Calculated properties

DFT (r2SCAN) gives tetragonal SnZn₂La₅ (I4/mcm) a percent change in lattice parameter a per 1% change in volume of 0.31 and a percent expansion of the c axis for 1% volume expansion of 0.38.